{"formula": "aqueous oxidation of the Ge-Si bond of Ge(OH)-Si at a corner of a ten-atom cage cut from silicon and capped with H, as on a (111) face, with Si elsewhere (a cluster model of SiGe) by HO2⁻", "case": "3 extra explicit H2O, [etchant] = 1 M, multistep oxidation pathway", "xc": "ωB97M-V/SMD//B3LYP-D4", "remark": "this method missed its lab check; ωB97M-V's barriers for Ge and SiGe are far above those from measured etch rates", "largest free energy barrier at 25 °C measured from the reactants or any preceding minimum [kJ/mol]": 30.5, "log10 of the per-bond transition state theory rate in s⁻¹ at 25 °C in 1 M etchant": 7.5}